crystal	space group	method	bulk modulus [GPa]
Ta5NbC6	P-3m1, No. 164	PET-MAD-S 1.6 (machine-learned potential)	249